crystal  symmetry  case  method  minimum Ba–Te interatomic distance in charge state +1 [angstrom]  displacement of Ba from the lattice site in charge state +1 [angstrom]  minimum Ba–Te interatomic distance in charge state -1 [angstrom]  displacement of Ba from the lattice site in charge state -1 [angstrom]
2H-MoTe2  P6_3/mmc  Ba_{Mo}  r2SCAN+rVV10  3.09  0.11  3.08  0.14